formula & space group & system & theory & near-Fermi-level density of states (DOS, window half-width ≈ 0.4 eV) [states/eV per atom] \\
\hline
Nb6PtGe & Pm-3 & neutral Nb-on-Pt antisite, 32-atom cell & hybrid DFT (HSE06) & 0.868 \\